We ran r²SCAN on AcGdLa2O6 (Pm, monoclinic) and found that its volumetric mass density is 7.69 g cm⁻³, its energy above the lowest-energy combination of other phases is 24 meV/atom and its energy of cohesion is 6.89 eV per atom. When Ru2YP2 (I4/mmm, tetragonal) is calculated with DFT-LDA, the volumetric mass density is 7.83 g cm⁻³ and the density of states at the Fermi level is 0.36 per eV per atom. When Au2Zr6O (Fm-3m, cubic) is calculated with r²SCAN, the volumetric mass density is 9.24 g cm⁻³, the energy above the lowest-energy combination of other phases is 140 meV/atom, the energy of cohesion is 5.70 eV per atom and the density of states at the Fermi level is 0.84 per eV per atom. Experiment gives BaMnO3 (β, hexagonal, P63/mmc) a density of 6.07 g/cm³ (pycnometry). We ran r2SCAN+U on 2H-BaMnO3 (P63/mmc) and found that its volumetric mass density is 5.83 g cm⁻³. We ran r²SCAN on Al8Cu4Th (I4/mmm, tetragonal) and found that its volumetric mass density is 5.81 g cm⁻³, its energy above the lowest-energy combination of other phases is 14 meV/atom, its energy of cohesion is 4.17 eV per atom and its density of states at the Fermi level is 0.36 per eV per atom. When BaTm2NiO5 (P4/mbm) is calculated with r²SCAN, the volumetric mass density is 8.98 g cm⁻³. We ran optB86b-vdW on PbOF (C2/c, monoclinic) and found that its volumetric mass density is 8.82 g cm⁻³ and its energy above the lowest-energy combination of other phases is 89 meV/atom. When BaSiN2 (Cmce, orthorhombic) is calculated with r²SCAN, the volumetric mass density is 5.27 g cm⁻³, the energy above the lowest-energy combination of other phases is -133 meV/atom and the energy of cohesion is 5.44 eV per atom. When Au3La2CsSi3 (P-6m2, hexagonal) is calculated with GGA-PBE, the volumetric mass density is 7.59 g cm⁻³, the energy above the lowest-energy combination of other phases is 46 meV/atom, the energy of cohesion is 4.17 eV per atom and the density of states at the Fermi level is 0.54 per eV per atom. When Al6SrBa (Amm2, orthorhombic) is calculated with BEEF-vdW, the volumetric mass density is 3.21 g cm⁻³ and the density of states at the Fermi level is 0.45 per eV per atom. When Cu4ThY2 (Immm, orthorhombic) is calculated with r²SCAN, the volumetric mass density is 7.62 g cm⁻³, the energy above the lowest-energy combination of other phases is 21 meV/atom, the energy of cohesion is 4.45 eV per atom and the density of states at the Fermi level is 0.64 per eV per atom. We ran GGA-PBE on Sn4RhCs (I4/mcm, tetragonal) and found that its volumetric mass density is 5.97 g cm⁻³, its energy of cohesion is 3.50 eV per atom and its density of states at the Fermi level is 0.23 per eV per atom. When Ru3Sc2La2H2 (I4/mmm, tetragonal) is calculated with r²SCAN, the volumetric mass density is 7.01 g cm⁻³, the energy of cohesion is 4.79 eV per atom and the density of states at the Fermi level is 0.56 per eV per atom. Experiment gives TiP2 (phase not stated) a density of 4.272 g/cm³ (X-ray). We ran GGA-PBEsol on titanium diphosphide (I4/mcm, tetragonal) and found that its volumetric mass density is 4.17 g cm⁻³ and its density of states at the Fermi level is 0.18 per eV per atom. When Pd2Y2O7 (Fd-3m, cubic) is calculated with r²SCAN, the volumetric mass density is 6.40 g cm⁻³, the energy above the lowest-energy combination of other phases is -114 meV/atom and the energy of cohesion is 5.45 eV per atom. We ran r²SCAN on Heusler InPt2Lu and found that its volumetric mass density is 15.18 g cm⁻³, its energy above the lowest-energy combination of other phases is 40 meV/atom, its energy of cohesion is 5.54 eV per atom and its density of states at the Fermi level is 0.40 per eV per atom.